Task: estimate the HSE12s result for the intermetallic V4W5 (001) surface (C2/m) (13.0 Å film).
Answer: density of states within about 0.2 eV of the Fermi energy 0.583 states/eV per atom

Task: estimate the mBEEF result for the intermetallic PdNi3 (110) surface (P4/mmm) (3.6 Å film).
Answer: density of states within about 0.2 eV of the Fermi energy 0.766 states/eV per atom, spin polarisation in the vicinity of the Fermi level -52.69 % and largest local magnetic moment (spin contribution) 0.990 Bohr magnetons

Task: estimate the r²SCAN+rVV10 result for the (100) surface of MgZrSb (P4/nmm) (10.8 Å film).
Answer: density of states within about 0.2 eV of the Fermi energy 0.446 states/eV per atom

Q: What does HSE06+D3(BJ) give for SnAsSe3 (P63mc)?
A: The density of states within about 0.2 eV of the Fermi energy is 0.410 states/eV per atom.

Task: estimate the r2SCAN meta-GGA result for intermetallic Hf3Ru2Ir (P4/mmm).
Answer: density of states within about 0.2 eV of the Fermi energy 0.454 states/eV per atom

Q: What does rMS-RPBEl give for Co2CaB2N (I4/mmm)?
A: The density of states within about 0.2 eV of the Fermi energy is 0.479 states/eV per atom, the spin polarisation in the vicinity of the Fermi level is -61.68 % and the largest local magnetic moment (spin contribution) is 0.551 Bohr magnetons.

Task: estimate the rVV10 result for an ultrathin sheet of manganese nickel sulfide (MnNiS4) (C2/m) (2 layers).
Answer: density of states within about 0.2 eV of the Fermi energy 0.358 states/eV per atom and largest local magnetic moment (spin contribution) 2.684 Bohr magnetons

Q: What does HSE06 hybrid DFT give for a (110)-oriented slab of intermetallic Zr2NbAg (about 7 Å thick)?
A: The density of states within about 0.2 eV of the Fermi energy is 1.080 states/eV per atom.